Simulation summary

## La1 Zn4 (Cmcm)
r²SCAN results
bulk resistivity at room temperature: 46.0 μΩ cm

## Ir2NbAl (P4/mmm)
r²SCAN results
bulk resistivity at room temperature: 8.7 μΩ cm